Crystal, Case, Functional, ²⁷Al quadrupolar coupling constant [MHz], Voronoi spin population of the atom [electrons]
AlN, "Ag-on-Al substitution (AgAl), charge 0, spin 1, about C1 symmetry, nucleus: Al with 4 N at 1.87 to 1.89 Å, 1.87 Å from the atom with the most spin, the lower in axial coupling's size of 2 such", r2SCAN on HSE06 geometries, -2.66, -0.001